First-principles data

| crystal | symmetry | system | functional | remark | result |
|---|---|---|---|---|---|
| Ni3SeO6 | R3 | (10-10) plane strained biaxially by -0.5% | DFT (PBEsol) | not the ground state | magnetic moment 0.60 μB/atom |
| Pt2Si3C3Sn2 | R3m | - | PET-OMat-S (machine-learned potential) | doubtful: it includes the strain energy of another functional's geometry | formation energy 0.09 eV/atom |